First-principles data

Calculations on Ba₂AuCu (010) (No. 38) (6.8 Å film) with AM05 yield a work function of 1.7 eV.
With MGGAC, we obtain for HfAlC₂ (110) (No. 123) (6.8 Å film) a work function of 4.6 eV.
With WC, we obtain for RuAl₆Si₂ (101̄0) (No. 189) (5.8 Å film) a work function of 3.9 eV.
Calculations on Ca₂Cu₄SiGe (101̄0) (No. 164) (7.1 Å film) with optB88-vdW yield a work function of 3.6 eV.
With WC, we obtain for TiVC (110) (No. 122) (4.8 Å film) (remark: doubtful: the cells may be in different spin or electronic states, so their differences needn't come from the stated change) a work function of 2.3 eV.
Calculations on Ta₂NbWC₄ (112̄0) (No. 160) (4.7 Å film) with r2SCAN yield a work function of 4.3 eV.
Calculations on CaNbBi₂O₈ (100) (No. 65) (10.4 Å film) with MVS yield a work function of 6.7 eV.
With mTASK, we obtain for a (001)-oriented film of ScZrBi (about 8 Å thick (on the ordered crystal's own axes), with Hf for the outermost Sc) a work function of 2.8 eV.
Calculations on the (10-10) surface of Sc4RhPd2Ga (R-3m) (5.3 Å film) with HISS yield a work function of 3.3 eV.
Calculations on americium(III) chloride (0001) (No. 176) (6.2 Å film) with PBEsol+U (remark: doubtful) yield a work function of 6.6 eV.
With PBEsol, we obtain for the (001) surface of Ti2Ga (Cmcm) (6.8 Å film) a work function of 4.4 eV.
With r2SCAN, we obtain for a (100)-oriented film of ZrAuCu (about 8 Å thick, with Pt for the outermost Au) (remark: doubtful) a work function of 4.0 eV.
With LDA, we obtain for Y₃CoAl₃Sn₂ (101̄0) (No. 189) (18.6 Å film) a work function of 3.8 eV.
With PBEsol, we obtain for the (101) surface of Sc5PtIn4 (P4/mmm) (9.6 Å film) a work function of 3.6 eV.
Calculations on a (100)-oriented film of MgHfZn (about 8 Å thick, with In for the outermost Mg) with PBEsol yield a work function of 4.1 eV.
Calculations on HfZr₂ (101̄1) (No. 191) (10.0 Å film) with MGGAC yield a work function of 4.0 eV.
Calculations on a (112̄0)-oriented film of palladium diselenide (about 8 Å thick, with Sn for the outermost Pd) with HISS (remark: doubtful) yield a work function of 4.4 eV.
With PBEsol, we obtain for TaRh (100) (No. 51) (6.8 Å film) a work function of 4.7 eV.
With MS0, we obtain for ZrAsS (100) (No. 71) (8.9 Å film) a work function of 4.1 eV.
With LDA+U+SOC, we obtain for holmium dodecaboride (001) (No. 225) (7.4 Å film) a work function of 5.4 eV. In experiments on HoB12 (phase not stated), the work function is 4.43 eV (compact sample, effective value at 1900 K, thermionic emission).
With HSEsol, we obtain for SrAuCuGe₂ (100) (No. 119) (8.7 Å film) a work function of 4.1 eV.
With HSE06, we obtain for the (10-10) surface of Zr2Ga (P63/mmc) (12.5 Å film) a work function of 3.7 eV.
Calculations on Cs₂TlMnCl₆ (110) (No. 225) (11.2 Å film) with PBEsol yield a work function of 5.1 eV.
With HSE06, we obtain for the (110) surface of Ta5Mo3 (P4/mmm) (4.5 Å film) a work function of 4.6 eV.